DFT results

| formula | space group | case | functional | remark | result |
|---|---|---|---|---|---|
| Ru | P63/mmc | Mo on Ru's site at the prismatic ⟨a⟩ edge dislocation, Burgers vector 1/3⟨11-20⟩, line along [0001], glide plane (1-100), one defect per 8.5 Å of line | r2SCAN on PBEsol geometries | this method missed its lab check in other metals | binding energy to the dislocation (positive if they attract) 0.38 eV |
| gaseous WO2(OH)2⁺ | - | doublet, cation of: dihydroxodioxotungsten | ωB97X-D3(BJ) | - | shortest W-O distance (center to ligand) 1.670 Å; longest W-O distance (center to ligand) 1.848 Å; smallest O-W-O angle 100 degrees; largest O-W-O angle 112 degrees |